| crystal | space group | case | functional | remark | result |
|---|---|---|---|---|---|
| a free-standing (001) film of 6 cation layers cut from polar orthorhombic (Pca21) ZrO2 | - | polar axis c, with 2 HCl taken up on each face per 27 Å² cell, faces named by its polarization as cut | one-shot HSE06 on r2SCAN+rVV10 orbitals and geometries | not checked against measurements; the film left that phase as it relaxed, and what it became depends on the search; rough, as the bare film leaves this phase | energy change from the bare film (per HCl taken up, negative if favorable) -1.144 eV |
| near-interface oxygen vacancy in a-HfO$_{2}$/a-SiO$_{2}$, structural model 2 | - | 1.2 Å into the amorphous SiO2 from interface 1, total charge 0, reaction: Si-Si + H2 → Si-H + H-Si | r2SCAN + harmonic transition-state theory | one path at one site in one model; an end point may not be fully relaxed; may include a change elsewhere in the stack; only H's modes are counted; no tunnelling; not checked against measurements | kinetic isotope effect on the forward rate, hydrogen over deuterium (at 125 °C) 1.5; kinetic isotope effect on the forward rate, hydrogen over deuterium (at 400 °C) 1.8 |
| adsorbate-free β-Si$_{3}$N$_{4}$(10$\bar{1}$0) | - | Zr atom (in Cl2Zr; bonded to 2 Cl, and to 3 N of the surface) of reacted ZrCl4 (split into Cl2Zr (on N and Si) and 2 × Cl (on Si)), coverage 0.76 per nm² | r2SCAN on r2SCAN+rVV10 geometries | other products may be lower | Bader charge of Zr (ground state) 2.32 e |
| GeSe glass | - | reaction Ge-Ge + NH3 → Ge-NH2 + H-Ge of one molecule with one Ge-Ge bond, at one 2.6 Å bond picked as typical, with the attacked Ge bonded to 3 Se and 1 Ge, and the leaving Ge to 2 Se and 1 Ge at angles of 94° and 103° to the bond | PBE0-D3(BJ) on r2SCAN+rVV10 geometries | barely checked against measurements; a learned potential made the glass; other bonds change too; probably about 0.2 eV too low, to judge by coupled cluster on molecules; includes the molecule's move from another atom, where it may react more easily; the attacked bond doesn't fully break | activation barrier (from the molecule's lowest state beside the bond) 2.02 eV |
| (01$\bar{1}$2) surface of α-AlF$_{3}$ at its pentacoordinate site | - | ligand transfer F* + AlCl(CH3)2 → Cl* + AlF(CH3)2, which hands Cl to a top Al atom (originally bonded to 5 F; already with 1 Cl in place of as many F), 1.92 nm² cell | r2SCAN+rVV10 | this method missed its lab check on barriers; a lower path may exist; other bonds change too; the products lie above the transition state; the saddle covers only part of the step; the saddle may be that of another motion | activation barrier (from the start of the path) 0.04 eV; transition-state energy (relative to the separated reactants) -1.39 eV |
| the aqueous cleavage of the V-O bond of VO(OH)2-OVO(OH)2 (a cluster model of V2O5) by H2O2 (keeping its O-O bond) | - | 3 further explicit waters, etchant at 1 mol/L, a path on which the metal first binds the new group | ωB97M-V/SMD//B3LYP-D4 | this method missed its lab check; includes the metal's uptake of water; the metal may hold too few waters; forms with a further bridge, which can be much lower, were left out | electronic energy of the reactant complex relative to the separated reactants -42.3 kJ/mol; electronic energy of the first transition state relative to the separated reactants (V-O forms) -21.2 kJ/mol; electronic energy of the third transition state relative to the separated reactants (H transfer) -36.3 kJ/mol |
| α-cristobalite SiO2(101) with 4.9 single silanols per nm² | - | reaction O-AlEt2* + H → O-AlEt* + C2H6 (ligand's removal by a hydrogen atom; following O-H* + AlEt3 → O-AlEt2* + C2H6; the grafted Al is bonded to one O and one OH of the surface), 1.63 nm² cell | r2SCAN+rVV10 | not checked against measurements | adsorption energy before reaction (negative if bound) -0.06 eV; reaction energy (from the separated reactants to the separated products) -1.01 eV; reaction energy (from the separated reactants to the adsorbed products, before desorption) -1.29 eV; desorption energy of the gaseous product 0.29 eV |
| InGaZnO4 (R3m) with Pb on 6.25% of the Ga sites (7.7×10²⁰ cm⁻³) | - | crystal with Ga and Zn in separate layers, periodic array of neutral dopants, at the undoped r2SCAN lattice, no spin-orbit coupling | TASK on r2SCAN geometries | not checked against measurements | shift of the valence band edge on doping (aligned at the host's cores) 0.017 eV; spectral weight kept by the valence band edge 97 %; share of the valence band edge on Pb 0.0 %; spin splitting of the valence band edge (minority minus majority) 0.013 eV |
| amorphous In2O3 | - | In atom (bonded to 6 O; 2.58 Å from the defect) at two interstitial H from a split H2 (charge 0; as one H on metal and a hydroxyl; the metals nearest to either H are In at 1.9 Å, In at 2.1 Å, In at 2.6 Å, In at 2.6 Å and In at 3.1 Å) | r²SCAN | such values missed their lab check, which had only other elements; a learned potential made the glass; includes a lasting rearrangement of the glass | quadrupole coupling C_Q of ¹¹⁵In -147 MHz; field-gradient asymmetry η 0.38 |
| post-reactive complex for TaBr$_{5}$ + Si$_{2}$Cl$_{6}$ → Ta(SiCl$_{3}$)Br$_{4}$ + SiBrCl$_{3}$ (silylation, gas phase) | - | singlet | ωB97M-V//ωB97X-D3(BJ) | not checked against measurements | enthalpy at 298 K relative to the separated reactants 0.0 kJ/mol |
| bixbyite lanthanum oxide | - | Cu$_\text{i}$, with the pure elements as reservoirs | HSE06 | a lower state may be missing; not checked against measurements | formation energy with Fermi level in mid gap 1.26 eV; most stable charge with Fermi level in mid gap 1 e; formation energy with Fermi level at valence band top (charge +3) -2.87 eV; formation energy with Fermi level at valence band top (charge +2) -2.38 eV; formation energy with Fermi level at valence band top (charge +1) -1.21 eV; formation energy with Fermi level at valence band top (charge -1) 7.39 eV |
| zinc blende aluminum arsenide | - | Ge$_\text{As}$, charge +1, 2 unpaired electrons, no free-carrier scattering | PBEsol (partly with r2SCAN force constants) + T-matrix and Boltzmann transport | the same calculation in r2SCAN missed its lab check on dopants that give free carriers; the defect's scattering is probably a little low; leaves out scattering by the defect's spin or reorientation; rough, as its electronic state depends on the k-points; sensitive to a small gap between the defect's levels | lattice thermal conductivity at 300 K (1e17 defects/cm³) 70.4 W/(m K); lattice thermal conductivity at 300 K (1e18 defects/cm³) 69.2 W/(m K); lattice thermal conductivity at 300 K (1e19 defects/cm³) 60.2 W/(m K); lattice thermal conductivity at 300 K (1e20 defects/cm³) 32.8 W/(m K); lattice thermal conductivity at 300 K (1e21 defects/cm³) 11.6 W/(m K) |
| a-InGaZnO (In:Ga:Zn = 3:1:1) | - | O atom (bonded to 2 In, 1 Ga and 1 Zn; 3.42 Å from the defect) at an O vacancy with one H 3.9 Å away (charge +1; as H on metal; the missing O was bonded to 1 In and 3 Zn; the metals nearest to the vacant site are Zn at 2.0 Å, Zn at 2.1 Å, Zn at 2.4 Å, In at 2.5 Å and In at 3.0 Å) | r²SCAN | such values missed their lab check; a learned potential made the glass | quadrupole coupling C_Q of ¹⁷O 2.44 MHz; field-gradient asymmetry η 0.19 |
| rupture of the Si–N linkage upon HF$_{2}$⁻ attack on Si(OH)$_{3}$–NHSiH$_{3}$ (a molecular model of silicon nitride) in aqueous media | - | 4 further explicit waters, etchant at 1 mol/L, associative path | LC-ωPBE-D3(BJ)/SMD//B3LYP-D4 | this method missed its lab check; the change with temperature is unreliable; ωB97M-V's Si-N barriers are far below those from measured etch rates | log10 of the Eyring rate per bond in s⁻¹ (80 °C, 1 mol/L of etchant) 3.7 |
| reaction 5 MoO2Cl2(g) + 18 SiH3N(CH3)2(g) → Mo5Si3(s) + 18 HN(CH3)2(g) + 5 SiCl2(g) + 10 SiO(g) + 18 H2(g) | - | - | ωB97M(2) with measured sublimation enthalpies and rev-vdW-DF2's formation energy of the solid | the same calculation in ωB97M-V missed its lab check | reaction enthalpy at 298 K 13.62 eV |
| periodic bulk crystal of LaF$_{3}$ | P-3c1 | etch reaction LaF3(s) + NH3(g) → LaF2(NH2)(g) + HF(g) | rev-vdW-DF2//r2SCAN+rVV10 | only r2SCAN+rVV10 has a lab check's verdict | overall reaction energy per atom removed 5.46 eV |
| InGaZnO$_{4}$ (R3m) with [Nb_Ga] = 4.9×10²⁰ cm⁻³ (4% of all Ga sites) | - | crystal with Ga and Zn in separate layers, periodic array of neutral dopants, at the undoped r2SCAN lattice, site symmetry m, no spin-orbit coupling | TASK on r2SCAN geometries | not checked against measurements | band velocity relative to the undoped band's (corrected for the array's band folding, at the Fermi surface) 0.96; spectral weight kept by the unfolded band (at the Fermi surface) 73 %; share of the band on Nb (at the Fermi surface) 12 %; share of the band on the replaced atom before doping (at the Fermi surface) 0.7 % |
| amorphous Ga-Zn oxide (Ga:Zn = 5:1) | - | O atom (bonded to 2 Ga and 1 Zn; 3.73 Å from the defect) at interstitial H (charge +1; as a hydroxyl; nearest metals Ga at 2.4 Å, Zn at 2.6 Å, Ga at 2.6 Å, Zn at 3.1 Å and Ga at 3.1 Å) | r²SCAN | such values missed their lab check; a learned potential made the glass; includes a lasting rearrangement of the glass | quadrupole coupling C_Q of ¹⁷O 6.03 MHz; field-gradient asymmetry η 0.45 |
| cobalt monosilicide | P2$_{1}$3 | unsupported (100) film with a thickness of 1.75 nm, made, 32 atomic layers, both faces Co/Si-terminated and cut 0.87 Å above the next Co/Si layer, with 5.2 N atoms/nm² adsorbed in an ordered layer on the top face, 300 K, current along the more conductive in-plane <100> axis, by projection on atomic spheres | r²SCAN | magnetic here, unlike the bulk, perhaps spuriously; functionals differ widely on its moments | share of the ballistic conductance (layer 12 from the top, Co) 2.8 %; share of the ballistic conductance (layer 13 from the top, Co) 2.6 %; share of the ballistic conductance (layer 14 from the top, Si) 0.2 %; share of the ballistic conductance (layer 15 from the top, Si) 0.1 %; share of the ballistic conductance (layer 16 from the top, Co) 3.4 %; share of the ballistic conductance (layer 17 from the top, Co) 3.0 % |
| the reaction SiH3N(CH3)2* → N(CH3)2* + SiH3* on Si-terminated Mo3Si(110) precovered with 8.9 Cl per nm² | - | 1.35 nm² cell | rev-vdW-DF2 | this method missed its lab check on clean surfaces' barriers; the surface itself rearranges; the layer rearranges into a higher form than its reference, and a lower one may exist | activation barrier from the adsorbed reactant 2.97 eV; energy of the transition state relative to the gas-phase reactant 2.53 eV |
| chlorinated rutile TiO2(110), with 2.6 terminal Cl and 2.6 bridging Cl per nm² | - | C atom (bonded to 3 H and O) of intact adsorbed MeOH, coverage 0.87 per nm² | r2SCAN ΔSCF on r2SCAN+rVV10 geometries | its lab check passed, but had no case like this | core-level C 1s binding energy (from the vacuum level of the adsorbate-free surface, calibrated to one measured line) 292.61 eV |
| surface reaction HCOOH(ads) → COOH(ads) + H(ads) on Ir(111) precovered with 1.9 ethylcyclopentadienyl groups per nm² | - | 1.61 nm² cell | harmonic transition-state theory on rev-vdW-DF2 | this method missed its lab check on clean surfaces' barriers | log10 of the forward rate constant in s⁻¹ (200 °C) 5.6; log10 of the forward rate constant in s⁻¹ (300 °C) 6.5; log10 of the forward rate constant in s⁻¹ (400 °C) 7.1; log10 of the backward rate constant in s⁻¹ (300 °C, per site at unit coverages) 1.9 |
| bare (111)-oriented aluminum surface | - | ordered monolayer of the thiol C6H5F9S (R-SH → RS* + ½ H2, R = 1H,1H,2H,2H-perfluorohexyl), 3.63 molecules per nm², 1 per cell | rev-vdW-DF2 | this kind of calculation missed its lab check | monolayer thickness (from the uncoated surface's top atom to the molecules', not counting H) 9.4 Å |
| amorphous Ga-Zn oxide (Ga:Zn = 1:2) | - | metal with the most spin at an O vacancy (charge +1) | r²SCAN | not checked against measurements; a learned potential made the glass; this method's Ga and In couplings were 30 to 70% too small in two measured radicals; the isotropic part lacks core polarization; such forms are almost never the stable ones; some sites may ionize in a larger cell | isotropic ⁶⁹Ga hyperfine coupling (mean over 21 sites where that is Ga) 1699 MHz; isotropic ⁶⁹Ga hyperfine coupling (lowest of 21 sites where that is Ga) 792 MHz; isotropic ⁶⁹Ga hyperfine coupling (highest of 21 sites where that is Ga) 3578 MHz; scatter (1σ) of the isotropic ⁶⁹Ga hyperfine coupling (over 21 sites where that is Ga) 649 MHz; isotropic ⁶⁹Ga hyperfine coupling (mean over the 16 sites where it's bonded to 3 O) 1666 MHz |